DFT (r2SCAN) gives β-Ga2O3 (C2/m) with Sn on 8.33% of the Ga sites (3.2×10²¹ cm⁻³) (periodic array of neutral dopants, site beside 6 O, at the undoped r2SCAN lattice, a competing form, moved to the site beside 4 O, site symmetry m) (remark: not checked against measurements) an energy relative to the preferred form with site symmetry m of 0.63 eV, an average first-shell distance around tin of 1.979 Å, a minimum nearest-neighbor bond length d_min of Sn of 1.960 Å, a largest first-shell Sn–neighbor separation of 1.990 Å and a magnitude of the Sn off-centring from the lattice site of 0.02 Å.
DFT (r2SCAN) gives 4H-SiC (P63mc) with N on 1.56% of the Si sites (7.6×10²⁰ cm⁻³) (periodic array of neutral dopants, site beside 4 C (quasi-cubic), at the undoped r2SCAN lattice, second-lowest competing form, moved to the site beside 4 C (hexagonal), site symmetry 3m) (remark: not checked against measurements) an energy relative to the preferred form with site symmetry m of 0.05 eV, an average first-shell distance around nitrogen of 1.807 Å, a minimum nearest-neighbor bond length d_min of N of 1.603 Å, a largest first-shell N–neighbor separation of 2.418 Å, a magnitude of the N off-centring from the lattice site of 0.34 Å and a total magnetic moment per dopant of 1 μ_B.